Calculated properties

Mg6Bi2N (Fm-3m), (111) surface, 5.2 Å film by DFT (r2SCAN) => average nearest-neighbor distance ⟨d<sub>NN</sub>⟩ 2.437 Å, film thickness measured between the outermost atomic centers 3.679 Å, shortest interatomic distance 2.201 Å
CuCaBaO<sub>3</sub> (C2/m) by SevenNet-l3i5 (machine-learned potential) => ΔH<sub>f</sub> -2.04 eV/atom